clean W(110) surface, reaction [C4H11O3Si]H* + HfCp(NMe2)3 → [C4H11O3Si]Hf(C5H5)(NMe2)2* + HNMe2 (HfCp(NMe2)3 = (cyclopentadienyl)tris(dimethylamido)hafnium) at a full inhibitor layer of butyltrihydroxysilane (bound by Si(nBu)(OH)3 → SiC4H11O3* + ½ H2; 5.4 per nm²), 1.48 nm² cell, gas at 10 Pa by transition-state theory on optB88-vdW//r2SCAN+rVV10 (remark: not checked against measurements; from a constrained structure, not a true saddle; the final products' energy is unknown; with estimated vibrations) → log10 of the site-normalized net reaction rate in s⁻¹ at 150 °C, with competing channels neglected -60.8, log10 of the site-normalized net reaction rate in s⁻¹ at 250 °C, with competing channels neglected -50.5, log10 of the site-normalized net reaction rate in s⁻¹ at 350 °C, with competing channels neglected -43.5
dried amorphous SiO$_2$ with 1.4 × 10¹⁴ free OH/cm² and strained, exposed surface Si, reaction Hf(MeCp)2Me(OMe) → Hf(MeCp)2(OMe)* + Me* (opening one of the surface's Si-O bonds; Hf(MeCp)2Me(OMe) = methoxo(methyl)bis(methylcyclopentadienyl)hafnium), 1.45 nm² cell, gas at 10 Pa by transition-state theory on ωB97M-V//r2SCAN+rVV10 (remark: r2SCAN+rVV10 missed its lab check on sticking probabilities; a higher saddle may lie on the way; one patch of a glass that a learned potential made; the slab has a lower form) → k$_B$ T² d ln k/dT for the reaction from the adsorbed state at 250 °C 0.90 eV, log10 of the rate constant from the adsorbed state in s⁻¹ at 250 °C 4.2, log10 of the rate constant of the reverse reaction in s⁻¹ at 250 °C -8.7, log10 of the reaction probability per impingement at T = 250 °C 0.0
clean (100)-oriented TiN surface, reaction C2F3O2* + H2 → CF3COOH + H* at a full inhibitor layer of CF3COOH (bound by CF3COOH → C2O2F3* + ½ H2; 5.6 per nm²), 1.78 nm² cell by optB88-vdW//r2SCAN+rVV10 (remark: r2SCAN+rVV10 missed its lab check on layers' densities and losses) → final-state energy with products adsorbed, relative to reactants at infinite separation 1.58 eV, reaction energy from the separated reactants to the separated products 2.93 eV, gaseous product desorption energy 1.35 eV
a-HfO$_2$ with an OH site density of 6.7 sites/nm², reaction C3H4F3S* → C3H3F3 + S* + H* at a full inhibitor layer of CF3C2H4SH (bound by CF3C2H4SH + OH* → C3H4SF3* + H2O; 3.3 per nm²), 1.19 nm² cell by r2SCAN+rVV10 (remark: one patch of a glass that a learned potential made) → d$_{TS}$(H–O) of the bond formed in the reaction 1.05 Å, d$_{TS}$(S–C) of the bond cleaved in the reaction 2.26 Å, d$_{TS}$(C–H) of the bond cleaved in the reaction 1.67 Å, lower bound on the imaginary frequency of the transition state 286 cm-1